First-principles data

rev-vdW-DF2 gives the band of the symmetric C-H stretch of CH2 bonded to C and N (one mode per cell) at the reacting site after the step Si-H* + Hf(NEtMe)4 → Si-Hf(NEtMe)3* + HNEtMe on hydrogen-terminated silicon (100)-(2×1) with one hydrogen atom at each end of every dimer (A_cell = 1.2 nm²) (remark: the product may have lower forms) a mean length of the stretching bonds of 1.116 Å.
rev-vdW-DF2 predicts that the band of the antisymmetric C-H stretch of CH3 bonded to N (the higher in wavenumber of 2 such; 3 modes per cell) at the reacting site after the step O-H* + HfCp(NMe2)3 → O-Hf(C5H5)(NMe2)2* + HNMe2 on OH-terminated α-cristobalite SiO₂(101) with 4.9 single Si-OH groups per nm² (A_cell = 1.6 nm²) (remark: the product may have lower forms) has a mean length of the stretching bonds of 1.101 Å.